{"compound": "electron-induced heterolytic cleavage YHCl2 → YHCl⁺ + Cl⁻ in the gas phase", "method": "r2SCAN-D4//ωB97X-D3(BJ)", "remark": "not checked against measurements", "Eth (thermochemical, 0 K) [eV]": 8.15}
{"compound": "an isolated pair of neutral B and Ta atoms", "system": "lowest electronic state found", "method": "scalar-relativistic r2SCAN", "excitation energy from the lowest to the next electron configuration found at 1.8 Å [eV]": 0.03}
{"compound": "elementary step CH2NH2* → CHNH2* + H* on β-Mo2N(001) (Mo/N termination)", "method": "harmonic transition-state theory on rev-vdW-DF2", "remark": "this method missed its lab check on barriers", "common logarithm of the rate constant of the back reaction in s⁻¹ per site, at 300 °C and unit coverages": 6.6}
{"compound": "bilayer of a-Al2O3 on top of a-Si3N4", "system": "Si atom (bonded to 2 O at 1.65 to 1.68 Å and 2 N at 1.71 to 1.76 Å; at the interface) in a stack", "method": "PBEsol ΔSCF on HSE06 geometries", "remark": "atoms' shifts narrowly missed their lab check; one small model of the interface; the frozen core made Si's shifts 12% too large in test molecules", "EB − ⟨EB⟩ for Si 2p (average taken inside the amorphous Si3N4) [eV]": 1.26, "initial-state component of the silicon 2p chemical shift from the mean peak position inside the amorphous Si3N4 [eV]": 0.90, "final-state contribution to the Si 2p core-level shift relative to the mean line inside the amorphous Si3N4 [eV]": 0.36}
{"compound": "product complex (PC) for the ligand exchange MoF6(g) + Zn(C2H5)2(g) → Mo(C2H5)F5(g) + Zn(C2H5)F(g)", "system": "spin-zero state", "method": "ωB97M-V//ωB97X-D3(BJ)", "remark": "not checked against measurements", "ΔH_298 with respect to the isolated reactants [kJ/mol]": -122.6}
{"compound": "gas-phase reaction Rh(acac)(C4H6) → Rh(C4H6) + acac", "system": "C4H6: butadiene, acac: acetylacetonato", "method": "ωB97M-V//PBE0-D3(BJ)", "remark": "not checked against measurements; unsure, as CCSD(T) disagrees", "bond dissociation enthalpy (BDE) at 298 K [kJ/mol]": 414.2, "ΔGr at 298 K and 1 bar [kJ/mol]": 348, "ΔGr at 500 K and 1 bar [kJ/mol]": 301, "ΔGr at 700 K and 1 bar [kJ/mol]": 255}
{"compound": "amorphous In-Zn oxide (In:Zn = 1:3)", "system": "O atom (bonded to 4 Zn; 3.85 Å from the defect) at interstitial H (charge -1; as a hydroxyl; nearest metals In at 2.3 Å, Zn at 2.4 Å, Zn at 2.6 Å, In at 2.7 Å and Zn at 2.7 Å)", "method": "LAK on r2SCAN geometries", "remark": "such values missed their lab check; a learned potential made the glass; it may ionize in a larger cell; metals trap two of the electrons, and in HSE06 such forms are almost never as stable as charge +1", "NQCC C_Q for ¹⁷O [MHz]": -2.11}
{"compound": "N_O defect in melt-quenched amorphous InGaZnO4 (quench rate: 3 K/ps)", "system": "O site with d(O–Ga) = 1.84 Å and d(O–In) = 2.06, 2.12 Å in the defect-free cell", "method": "DD-PBE0", "remark": "a learned potential made the glass; not checked against measurements, and a related check on crystals missed; a single hole may be bound too weakly; one site in one model", "donor level (0/+) below Ec [eV]": 1.59, "acceptor level (−/0) below Ec [eV]": 1.27, "donor level (0/+) above Ev [eV]": 2.00, "acceptor level (−/0) above Ev [eV]": 2.33}
{"compound": "isolated neutral Sr–Ru diatomic system", "system": "most stable electronic state found", "method": "scalar-relativistic r2SCAN", "HOMO level at 0.8 Å separation [eV]": -3.85, "HOMO level at 0.9 Å separation [eV]": -4.76, "HOMO level at 1 Å separation [eV]": -5.80, "HOMO level at 1.1 Å separation [eV]": -6.06, "HOMO level at 1.2 Å separation [eV]": -5.66, "HOMO level at 1.3 Å separation [eV]": -5.26}
{"compound": "Mo(cyclo-CCHCHCHCH)(CH2CHCH2)(CO)2(ads) on Mo(110)", "method": "optB88-vdW//rev-vdW-DF2", "remark": "the same calculation in rev-vdW-DF2 missed its lab check", "formation energy (reference phases: Mo(s), CH4(g), H2O(g), H2(g)) [eV]": 7.34}
{"compound": "p(2×2) asymmetric-dimer model of clean Si(100)", "system": "one impact of a neutral 50 eV Ar atom, incidence: normal, aim offset: 0.1 Å from the highest Si, impact parameters: 0.10 Å (Si, top) and 1.82 Å (Si, 1.4 Å below top), slab: 0 K", "method": "RPBE on r2SCAN geometries", "remark": "not checked against measurements; a longer run might end differently; one trajectory, not a mean", "total-energy difference, final state (relaxed slab, departed species at rest) minus initial state (undisturbed slab, free projectile) [eV]": 4.74}
{"compound": "amorphous SiO2 with 4.1 OH per 100 Å² of surface", "system": "reaction O-H* + MoF6 → O-MoF5* + HF at a full inhibitor layer of ethanol (bound by EtOH + OH* → C2H5O* + H2O; 3.4 per nm²), cell footprint 1.45 nm²", "method": "r2SCAN+rVV10", "remark": "not checked against measurements; one patch of a glass that a learned potential made; the slab has a lower form", "energy of the transition state with respect to the separated reactants [eV]": 1.03, "activation barrier from the adsorbed state [eV]": 1.45, "ΔEr for forming the adsorbed products from the non-interacting reactants [eV]": 0.12, "reaction energy to the fully separated products, referenced to the separated reactants [eV]": 0.53}